Task: estimate the B3LYP-D4/C-PCM with no outer waters result for [Si(C$_6$H$_4$O$_2$)$_3$]²⁻(aq) (octahedral, singlet, ligand bound by 6 phenolic O; ligand, in any protonation state: catecholate).
Answer: bond length from Si to the ligand's phenolic O 1.800 Å